Calculated properties

| Formula | Case | Theory | Remark | Result |
|---|---|---|---|---|
| reaction Sc(Me-amd)* + H* → Sc* + HMe-amd* on Al/Sc-terminated Al3Sc(111) | HMe-amd: N,N'-dimethylacetamidine, Me-amd: N,N'-dimethylacetamidinate | RPBE//rev-vdW-DF2 | the saddle is only one stage's, and another may be higher; the barrier may be too low, as DFT didn't follow the whole path; DFT didn't follow the whole path | reaction barrier referenced to the separately adsorbed reactants 2.51 eV |
| the reaction cyclo[CH(SiI2)CHCHCHCH]* → cyclo[CH(SiI)CHCHCHCH]* + I* on Si-terminated Mo3Si(110) | - | harmonic transition-state theory on RPBE//rev-vdW-DF2 | - | lg(k_fwd/s⁻¹) at 200 °C 10.1; lg(k_fwd/s⁻¹) at 300 °C 10.5; lg(k_fwd/s⁻¹) at 400 °C 10.8; base-10 logarithm of the per-site reverse rate constant in s⁻¹ at 300 °C and unit coverages 10.7 |
| COH* dissociation into CO* and H* on the Si-terminated C49-TiSi2(021) surface (a < c < b) | - | RPBE//rev-vdW-DF2 | - | reaction barrier measured from the adsorbed reactant 0.81 eV |
| a 6-atom Pt cluster on bare β-Mo2N(001) | lowest flat-lying form | GGA-PBEsol | - | minimum intra-cluster Pt-Pt bond length 2.54 angstrom; shortest distance to a surface Mo atom 2.53 angstrom; cluster charge by Bader (QTAIM) partitioning -2.89 e; total Hirshfeld spin moment of the cluster 0.0 μ_B; E_adh, frozen free-cluster reference (positive = bound) 22.58 eV |